formula  space group  case  theory  remark  result
A15 V3Ir  Pm-3n  -  r2SCAN + Boltzmann transport with electron-phonon scattering  this method missed its lab check on Hall coefficients for a constant mean free path  normal Hall coefficient at 295 K (low field, negative for n-type conduction) 0.617 ×10⁻¹⁰ m³/C; μ_Hall (T = 295 K, e-ph scattering only) 3.9 cm² V⁻¹ s⁻¹
orthorhombic P3Pd3Sr2  Immm  crystal structure from r²SCAN, cell edges a, b, c in order of increasing length  r2SCAN + SOC + Boltzmann transport with a constant mean free path  the same calculation in r2SCAN missed its lab check; a component's sign depends on the scattering that is assumed; so anisotropic that a polycrystal's value can lie far from the mean  low-field ordinary Hall constant at 295 K for a field applied along the a direction (positive if hole-like) 4.66 ×10⁻¹⁰ m³/C; ordinary Hall coefficient R0 at 295 K in a weak field parallel to b (negative for electron-like carriers) 9.81 ×10⁻¹⁰ m³/C; ordinary Hall coefficient R0 in the low-field limit (T = 295 K, H ∥ c, negative for electrons) 0.809 ×10⁻¹⁰ m³/C; ordinary Hall coefficient R0 in the weak-field limit at 295 K, averaged over directions (negative for electron-like carriers) 5.09 ×10⁻¹⁰ m³/C
hexagonal HfI3  P6_3/mcm  structure optimized with r2SCAN  HSE06 + Boltzmann transport with a constant mean free path  the same calculation in r2SCAN missed its lab check; without dispersion, so weakly bound layers or chains may lie too far apart; this method found a gap on its coarse mesh, which may be false; so anisotropic that a polycrystal's value can lie far from the mean; numerically unsure, as it hardly conducts in one direction  low-field ordinary Hall constant at 295 K for a field applied along the a direction (positive if hole-like) -6.83 ×10⁻¹⁰ m³/C; ordinary Hall coefficient R0 in the low-field limit (T = 295 K, H ∥ c, negative for electrons) -3270 ×10⁻¹⁰ m³/C; ordinary Hall coefficient R0 in the weak-field limit at 295 K, averaged over directions (negative for electron-like carriers) -1100 ×10⁻¹⁰ m³/C
monoclinic B2Pd5  C2/c  r2SCAN-relaxed structure, b < c < a  r2SCAN + Boltzmann transport with a constant mean free path  this method missed its lab check; a component's sign depends on the scattering that is assumed; the bands' parts of the mean Hall coefficient nearly cancel, so unequal scattering could change even its sign  ordinary Hall coefficient R0 in the weak-field limit at 295 K, averaged over directions (negative for electron-like carriers) 0.712 ×10⁻¹⁰ m³/C